With LMBJ, we obtain for MgCdZnSnS4 [I-4, tetragonal] an electron effective mass of 0.67 m₀.

Calculations on Y3AlO6 [R3, rhombohedral] (at 3 GPa) with GGA-PBEsol yield an electron effective mass of 0.56 m₀.